Simulation summary

AgAu6Sn2 (C2/m) by r²SCAN => unscreened free-electron (Drude) plasma energy 5.86 eV, smallest principal value of unscreened ħω_p 4.94 eV, −ε1/ε2 at 633 nm 0.91, solar-weighted absorptance of an optically thick sample 25 %, fraction of daylight transmitted by a 10-nm-thick film 24 %, width of the photon-energy range with hyperbolic dispersion 0.00 eV
Ba4Pd3Si (Pmm2) by r²SCAN => unscreened free-electron (Drude) plasma energy 2.15 eV, smallest principal value of unscreened ħω_p 1.14 eV, lowest-energy plasmon 6.59 eV, solar-weighted absorptance of an optically thick sample 55 %, fraction of daylight transmitted by a 10-nm-thick film 35 %, width of the photon-energy range with hyperbolic dispersion 0.00 eV